Computed values

compound; symmetry; case; method; hole conductivity effective mass (HSE06 bands) [mₑ]
TlNdSe2; R-3m; carriers: holes; a thermal average over PBEsol's bands (fitted to HSE06's); 0.269
Li2BaSiSe4; I-42m, #121; carriers: holes; a thermal average over PBEsol's bands (fitted to HSE06's, with spin-orbit coupling); 0.767
WSeS; P-3m1, #164; carriers: holes; a thermal average over PBEsol's bands (fitted to HSE06's); 0.652
zinc-blende GeSi; F-43m, #216; -; a thermal average over PBEsol's bands (fitted to HSE06's, with spin-orbit coupling); 0.318
VBO4; I-4, #82; carriers: holes; a thermal average over PBEsol's bands (fitted to HSE06's, with spin-orbit coupling); 3.433
half-Heusler ZrPdSn; -; -; a thermal average over PBEsol's bands (fitted to HSE06's, with spin-orbit coupling); 0.879
Al2SnTe; I-42d, #122; carriers: holes; a thermal average over PBEsol's bands (fitted to HSE06's, with spin-orbit coupling); 0.520
chalcopyrite CuBTe2; -; carriers: holes; a thermal average over PBEsol's bands (fitted to HSE06's, with spin-orbit coupling); 0.326